crystal  space group  case  method  result  measured
Fe3Pt2Pd3Ni4  P2/m, monoclinic  -  DFT (PBEsol)  a 5.255 Å; unit-cell edge length b 3.668 Å; cell parameter along the c axis 8.292 Å  -
ordered Hf0.6Zr0.4N  Immm, orthorhombic  -  DFT (r2SCAN)  a 3.207 Å; unit-cell edge length b 4.541 Å; cell parameter along the c axis 16.09 Å; theoretical density 11.17 g/cm^3; avg. NN distance rNN 2.256 Å; smallest interatomic separation 2.238 Å  -
HfSeTe  P-6m2  under -0.5% of biaxial strain in the (0001) plane  rev-vdW-DF2  a 3.724 Å; cell parameter along the c axis 13.55 Å  -
4H-zinc sulfide  P63mc, hexagonal  indium incorporated on the zinc sublattice (In(Zn)) (site 1 of 2), x_In = 6.25%  DFT (r2SCAN)  a 3.832 Å; cell parameter along the c axis 12.66 Å; average distance from the impurity site to the 4 nearest atoms 2.593 Å; per-atom volume change ΔV/V0 2.866 %  -
Zn5In  R32, rhombohedral  gallium incorporated on the zinc sublattice (Ga(Zn)) (9-fold site), substituted fraction x = 1/20  DFT (PBE)  a 4.618 Å; cell parameter along the c axis 17.77 Å; average distance from the impurity site to the 9 nearest atoms 2.871 Å; per-atom volume change ΔV/V0 1.155 %  -
MgCd4Se3Te2  Cm, monoclinic  lithium incorporated on the cadmium sublattice (Li(Cd)) (site 4 of 4), substituted fraction x = 1/12  DFT (PBEsol)  a 14.60 Å; unit-cell edge length b 4.297 Å; cell parameter along the c axis 10.80 Å; average distance from the impurity site to the 4 nearest atoms 2.581 Å; per-atom volume change ΔV/V0 -1.455 %  -
orthorhombic magnesium germanium nitride  Pna21, orthorhombic  carbon incorporated on the nitrogen sublattice (C(N)) (site 2 of 2), substituted fraction x = 1/16  DFT-LDA  a 5.459 Å; unit-cell edge length b 6.593 Å; cell parameter along the c axis 5.182 Å; average distance from the impurity site to the 4 nearest atoms 2.024 Å; per-atom volume change ΔV/V0 1.044 %  -
BaWO4  I41/amd  -  DFT (r2SCAN)  a 8.031 Å; cell parameter along the c axis 7.192 Å; theoretical density 5.515 g/cm^3; avg. NN distance rNN 1.941 Å; smallest interatomic separation 1.790 Å  BaWO4 (tetragonal, I41/a): density 6.4 g/cm³
Mo3CrN4  P-6m2, hexagonal  -  DFT (PBEsol)  a 2.789 Å; cell parameter along the c axis 11.08 Å  -
RhCo  Amm2, orthorhombic  manganese incorporated on the cobalt sublattice (Mn(Co)), 1-in-16 doping, with -1.2% equibiaxial strain parallel to (10-10)  DFT (PBEsol)  a 4.088 Å; unit-cell edge length b 2.588 Å; cell parameter along the c axis 4.575 Å; average distance from the impurity site to the 12 nearest atoms 2.586 Å; per-atom volume change ΔV/V0 0.014 %  -
ordered GaAs0.6Sb0.4  Cm, monoclinic  -  DFT (PBE)  a 13.92 Å; unit-cell edge length b 4.209 Å; cell parameter along the c axis 10.30 Å; theoretical density 5.163 g/cm^3; avg. NN distance rNN 2.536 Å; β (conventional cell) 119.5 deg  -
TiTaAl2  Cmmm, orthorhombic  hafnium incorporated on the tantalum sublattice (Hf(Ta)), substituted fraction x = 1/9  DFT (PBEsol)  a 5.614 Å; unit-cell edge length b 8.172 Å; cell parameter along the c axis 2.816 Å; average distance from the impurity site to the 12 nearest atoms 2.866 Å; per-atom volume change ΔV/V0 0.714 %  -
AuAl  P21/m, monoclinic  -  DFT (PBE)  a 6.351 Å; unit-cell edge length b 3.487 Å; cell parameter along the c axis 6.412 Å; theoretical density 10.48 g/cm^3; avg. NN distance rNN 2.625 Å; β (conventional cell) 90.11 deg  density 11 g/cm³ (distorted MnP (B31) type, X-ray density, Guinier X-ray diffraction)
GeSiO4  F222  -  DFT (PBE)  a 4.927 Å; unit-cell edge length b 9.813 Å; cell parameter along the c axis 15.24 Å; theoretical density 2.970 g/cm^3; avg. NN distance rNN 1.665 Å; mean Ge–neighbor distance (4 nearest neighbors) 1.752 Å  -
Ti3CN2  P-3m1  -  DFT (PBE)  a 3.025 Å; cell parameter along the c axis 7.409 Å  -
MgGeTi2O6  R3, rhombohedral  -  DFT (PBE)  a 5.196 Å; cell parameter along the c axis 14.46 Å  -
MgZn5O6  Cm, monoclinic  tin incorporated on the zinc sublattice (Sn(Zn)) (site 1 of 5), substituted fraction x = 1/15  DFT (PBEsol)  a 11.95 Å; unit-cell edge length b 3.263 Å; cell parameter along the c axis 7.728 Å; average distance from the impurity site to the 4 nearest atoms 2.237 Å; per-atom volume change ΔV/V0 2.374 %  -
germanium carbide (GeC)  Imm2, orthorhombic  -  DFT (r2SCAN)  a 2.730 Å; unit-cell edge length b 3.155 Å; cell parameter along the c axis 20.24 Å  -
Na2LiSbO4  P-6m2, hexagonal  (0001) biaxial strain ε∥ = -1%, ordered-cell indexing  DFT (PBEsol)  a 3.566 Å; cell parameter along the c axis 9.310 Å  -
GeSb2Se4  R3m, rhombohedral  arsenic incorporated on the selenium sublattice (As(Se)) (next to 3 Sb), substituted fraction x = 1/16  rev-vdW-DF2  a 3.999 Å; cell parameter along the c axis 38.81 Å; average distance from the impurity site to the 3 nearest atoms 2.758 Å; per-atom volume change ΔV/V0 -1.422 %  -
ZnSiPAs  Cc  Ge substituting for Si, 1 in 8  DFT (PBEsol)  a 7.755 Å; unit-cell edge length b 7.763 Å; cell parameter along the c axis 6.580 Å; average distance from the impurity site to the 4 nearest atoms 2.379 Å; per-atom volume change ΔV/V0 0.618 %  -
PbSn4Se5  I4/mmm, tetragonal  -  DFT (PBE)  a 4.306 Å; cell parameter along the c axis 30.46 Å; theoretical density 6.332 g/cm^3; avg. NN distance rNN 3.014 Å; smallest interatomic separation 2.997 Å  -
TiWAl6  P4/mmm, tetragonal  scandium incorporated on the titanium sublattice (Sc(Ti)), substituted fraction x = 1/4  DFT (PBE)  a 3.831 Å; cell parameter along the c axis 8.510 Å; average distance from the impurity site to the 12 nearest atoms 2.841 Å; per-atom volume change ΔV/V0 1.291 %  -
ordered Ga0.5Al0.5N  P3m1, trigonal  -  DFT (PBE)  a 3.173 Å; cell parameter along the c axis 5.145 Å  -